{"compound": "barium tantalum ruthenium oxide Ba₂TaRuO₆", "space_group": "P4/mmm, No. 123", "system": "-3% [100] uniaxial strain, lateral dimensions fixed", "method": "MACE-MPA-0 (machine-learned potential)", "strain energy per atom [meV atom⁻¹]": 11.68, "uniaxial stress (tension positive) [GPa]": -9.382}
{"compound": "ordered Ge₀.₇₅Si₀.₂₅", "space_group": "P3m1, No. 156", "system": "ε_[0001] = -1.5%, uniaxial", "method": "rSCAN", "strain energy per atom [meV atom⁻¹]": 2.983, "uniaxial stress (tension positive) [GPa]": -2.873}
{"compound": "rutile titanium dioxide", "system": "+2% [001] uniaxial strain, lateral dimensions fixed", "method": "GGA-PBEsol", "strain energy per atom [meV atom⁻¹]": 5.924, "uniaxial stress (tension positive) [GPa]": 9.360}
{"compound": "W3Mo2Si10", "space_group": "C2/m", "system": "+1% uniaxial strain along [001]", "method": "PET-OMAD-S (machine-learned potential)", "strain energy per atom [meV atom⁻¹]": 1.506, "uniaxial stress (tension positive) [GPa]": 3.563}
{"compound": "Sc2GaAlN4", "space_group": "P3m1", "system": "-1% biaxial strain in the (0001) plane", "method": "PET-OMAD-S+D3(BJ) (machine-learned potential)", "strain energy per atom [meV atom⁻¹]": 1.847, "mean biaxial stress (tension positive) [GPa]": -2.472}
{"compound": "yttrium tantalum niobium oxide Y₂TaNbO₈", "space_group": "C2, No. 5", "system": "ε_[010] = -1.5%, uniaxial", "method": "GGA-PBE", "strain energy per atom [meV atom⁻¹]": 1.865, "uniaxial stress (tension positive) [GPa]": -2.953}
{"compound": "alpha-tungsten trioxide", "space_group": "P4/ncc, No. 130", "system": "+1.5% biaxial strain parallel to (100)", "method": "GGA-PBE", "strain energy per atom [meV atom⁻¹]": 2.495, "mean biaxial stress (tension positive) [GPa]": 2.405}
{"compound": "KLaC₂O₆", "space_group": "Cm, No. 8", "system": "(001)-plane biaxial strain: +3%, cell clamped out of plane", "method": "GGA-PBEsol", "strain energy per atom [meV atom⁻¹]": 6.398, "mean biaxial stress (tension positive) [GPa]": 2.771}
{"compound": "GaAlNAs", "space_group": "P3m1", "system": "+3% shear strain between [0001] and [1-100]", "method": "PET-OMAD-S (machine-learned potential)", "strain energy per atom [meV atom⁻¹]": 1.665, "shear stress τ [GPa]": 1.038}
{"compound": "InGa3Al2N6", "space_group": "Cm", "system": "+2% biaxial strain in the (001) plane, other dimensions held", "method": "PET-OMAD-S (machine-learned potential)", "strain energy per atom [meV atom⁻¹]": 12.06, "mean biaxial stress (tension positive) [GPa]": 7.911}
{"compound": "magnesium zinc tin oxide MgZnSnO₄", "space_group": "Imma, No. 74", "system": "+1.6% biaxial strain parallel to (001)", "method": "rigid-ion Morse (force field)", "strain energy per atom [meV atom⁻¹]": 1.191, "mean biaxial stress (tension positive) [GPa]": 0.823}
{"compound": "ordered Hf₀.₅Zr₀.₅O₂", "space_group": "Pmmn, No. 59", "system": "+1% [100] uniaxial strain, lateral dimensions fixed", "method": "GGA-PBE", "strain energy per atom [meV atom⁻¹]": 1.041, "uniaxial stress (tension positive) [GPa]": 3.388}
{"compound": "CSi₉", "space_group": "Cm, No. 8", "system": "ε_[001] = -3.6%, uniaxial", "method": "GFN1-xTB (tight binding)", "strain energy per atom [meV atom⁻¹]": 13.67, "uniaxial stress (tension positive) [GPa]": -6.185}
{"compound": "CuAu-ordered GaP₀.₅As₀.₅", "space_group": "P4̄m2, No. 115", "system": "-1% biaxial strain parallel to (001)", "method": "GFN1-xTB (tight binding)", "strain energy per atom [meV atom⁻¹]": 1.513, "mean biaxial stress (tension positive) [GPa]": -1.040}
{"compound": "titanium tantalum germanide TiTaGe₂", "space_group": "Pmm2, No. 25", "system": "(100)-plane biaxial strain: +2%, cell clamped out of plane", "method": "GGA-PBEsol", "remark": "doubtful", "strain energy per atom [meV atom⁻¹]": 12.89}
{"compound": "calcium hafnium arsenide CaHfAs₂", "space_group": "R3̄m, No. 166", "system": "-0.5% biaxial strain parallel to (0001)", "method": "MACE-MPA-0 (machine-learned potential)", "strain energy per atom [meV atom⁻¹]": 0.481, "mean biaxial stress (tension positive) [GPa]": -0.680}